Simulation summary

Compound, Theory, Remark, Total magnetic moment per atom [μ_B/atom], measured
CuAl2-type iron digermanide, r2SCAN+D4, in its own antiferromagnetic order, 0.00, -
C15 GdPt2, r2SCAN+D4, -, 2.38, saturation moment per atom 2.26 μB
CdI2-type cobalt dibromide, LDA, -, 0.16, -
L12 FePt3, r2SCAN0, -, 1.36, "FePt3 (disordered, Fm-3m): saturation moment per atom 1 μB (disordered by plastic deformation, 24.9 at.% Fe)"